DFT (PBEsol) gives ordered Al0.75In0.25Se [Pm-3m] (-0.8% uniaxial deformation along [110]) a minimum optical phonon frequency ω_min at the Γ point (imaginary modes negative) of 55.75 1/cm.